Calculated properties

## La3CoSn7 in No. 38, (001) surface plane
r²SCAN results
remark: on the La side of (001), with the saddle 0.14 eV below the gas
Ea(H2O(g) dissociative adsorption, r2SCAN): 0.00 eV